Simulation summary

According to r2SCAN+U, the (0001) facet of huanghoite (BaCe(CO3)2F) (a half layer of Ba termination above F, from the bulk band edges) has an EA of 0.40 eV. At the r2SCAN with HSE06 band edges level, a Cu-on-Ge substitution in zinc-blende GeSi (at the defect's most favorable μ limit) (remark: further charges may be stable) shows a formation energy with the Fermi level at midgap of 1.95 eV.